GGA-PBEsol run on Al₂ScP₃ (No. 187) (remark: doubtful: it includes the strain energy of another functional's geometry) finished: E_f = -0.72 eV atom⁻¹
LDA run on Al₂InSc₂N₅ (No. 166) (remark: doubtful: it includes the strain energy of another functional's geometry) finished: E_f = -1.50 eV atom⁻¹
GGA-PBEsol run on BiSnInNi₆Sb (No. 25) finished: E_f = -0.10 eV atom⁻¹
GGA-PBEsol run on Zn4SSeTe2 (P3m1) finished: E_f = -0.52 eV atom⁻¹
GGA-PBE run on YScTa2O8 (P2) finished: E_f = -3.21 eV atom⁻¹
PBE+D3(BJ) run on ordered WS₁.₂₅Te₀.₇₅ (No. 8) finished: E_f = -0.60 eV atom⁻¹
GGA-PBE run on InBN₂ (No. 8) finished: E_f = 0.10 eV atom⁻¹
optB86b-vdW run on ScAlAs2 (R-3m) (remark: doubtful: it includes the strain energy of another functional's geometry) finished: E_f = -0.75 eV atom⁻¹
MACE-MPA-0 (machine-learned potential) run on Ca₆SiCO₂ (No. 225) finished: E_f = -1.12 eV atom⁻¹
GGA-PBEsol run on CuAl (No. 123) finished: E_f = -0.17 eV atom⁻¹ [experimental value: CuAl (C2/m): formation enthalpy = -9.8 kcal/mol (298 K)]
r²SCAN run on ZnLiPTe₃Se (No. 1) (remark: doubtful: it includes the strain energy of another functional's geometry) finished: E_f = -0.37 eV atom⁻¹
AM05 run on PtRh₃ (No. 221) (remark: doubtful: it includes the strain energy of another functional's geometry) finished: E_f = -0.01 eV atom⁻¹